{"compound": "rock-salt magnesium sulfide", "space_group": "Fm-3m, No. 225", "system": "neutral V_S, 32-atom cell, S-rich", "method": "MACE-MPA-0 (machine-learned potential)", "ΔEf [eV]": 4.29}
{"compound": "MoS7SeW3", "space_group": "P3m1, No. 156", "system": "neutral Se_i, 48-atom cell, from the pure elements", "method": "PBE+D3(BJ)", "ΔEf [eV]": 2.77}
{"compound": "MgS2Se2Zn3", "space_group": "P3m1, No. 156", "system": "neutral Se_i, 32-atom cell, from the pure elements", "method": "PET-OMat-S (machine-learned potential)", "ΔEf [eV]": 1.95}
{"compound": "AuGeLi2", "space_group": "F-43m, No. 216", "system": "neutral Au_Li (next to 4 Ge and 4 Li), 32-atom cell, from the pure elements", "method": "DFT (r2SCAN)", "ΔEf [eV]": 1.22}
{"compound": "Mg2O3Zn", "space_group": "I4/mmm, No. 139", "system": "neutral V_O (next to 5 Mg and 1 Zn), under +0.75% of biaxial strain in the (001) plane, 30-atom cell, from the pure elements", "method": "SevenNet-l3i5 (machine-learned potential)", "ΔEf [eV]": 6.06}
{"compound": "N5Sc4Y", "space_group": "C2/m, No. 12", "system": "neutral V_Sc (site 2 of 2), 50-atom cell, from the pure elements", "method": "MACE-MPA-0 (machine-learned potential)", "ΔEf [eV]": 7.52}
{"compound": "GeN4Si2", "space_group": "P1, No. 1", "system": "neutral V_N (site 9 of 16), 28-atom cell, from the pure elements", "method": "DFT (PBEsol)", "ΔEf [eV]": 4.18}
{"compound": "Cd3MgTe6Zn2", "space_group": "P3m1, No. 156", "system": "neutral V_Te (site 6 of 6), 36-atom cell, from the pure elements", "method": "PET-OMat-S (machine-learned potential)", "ΔEf [eV]": 3.02}